First-principles data

At the r2SCAN level, an orthorhombic FeGeOS(010) slab in P2_12_12_1, No. 19 (thickness t = 3.6 Å) (remark: doubtful) shows a work function of 4.9 eV.
According to WC, vanadium at the tungsten position in a sheet of WMoS3Se (1/6 substitution) (remark: doubtful) has a work function of 6.0 eV.
According to PBEsol, a rhombohedral SrCaRhGa(11-20) slab in R3m, No. 160 (thickness t = 8.5 Å) has a work function of 3.1 eV.
According to r2SCAN, a (110) film of Ca3Pd2Au (about 7 Å thick, with Cu for the outermost Au) has a work function of 3.1 eV.
At the r²SCAN+rVV10 level, a cubic CoCuAl2(110) slab in Fm-3m, No. 225 (thickness t = 10.2 Å) shows a work function of 4.8 eV.
According to r2SCAN, a tetragonal NbWO4(110) slab in I4_1md, No. 109 (thickness t = 4.9 Å) has a work function of 4.9 eV.
At the HISS level, the (100) surface of Mg3Pt7 in C2/m (20.8 Å film) shows a work function of 4.2 eV.
According to r2SCAN, a tetragonal Ir3PtGa4(110) slab in P4/mmm, No. 123 (thickness t = 4.1 Å) has a work function of 5.0 eV.